Simulation summary

FeCoPtNi₅ (No. 123), substitutional lead impurity at the platinum site, 1 in 4 by PET-OMat-S (machine-learned potential) -> substitutional energy 1.5 eV
Y4ZnGa3 (Pmm2), Si substituting for Ga (site 3 of 3), 1 in 12 by hybrid DFT (HSE06) -> substitutional energy -0.4 eV
Pd₃Cu₃In₂ (No. 47), substitutional germanium impurity at the indium site, 1 in 8 by PET-OMAD-S (machine-learned potential) -> substitutional energy 0.2 eV
Ga₂NAs (No. 6), substitutional oxygen impurity at the nitrogen site (site 3 of 3), 1 in 6 by hybrid DFT (HSE06) (remark: doubtful: it includes the strain energy of another functional's geometry) -> substitutional energy -2.6 eV
TiTaWAl (No. 216), substitutional niobium impurity at the titanium site, 1 in 8 by r²SCAN+SOC -> substitutional energy 0.7 eV
NiAl7 (Fm-3m), Cu substituting for Ni, 1 in 4 by r²SCAN-L -> substitutional energy 0.6 eV
anticotunnite Mg₂Si, substitutional antimony impurity at the silicon site, 1 in 16 by AM05 (remark: doubtful: it includes the strain energy of another functional's geometry) -> substitutional energy -0.5 eV
Y₄ScAs₅ (No. 87), substitutional titanium impurity at the scandium site, 1 in 4 by hybrid DFT (HSE06) -> substitutional energy 1.7 eV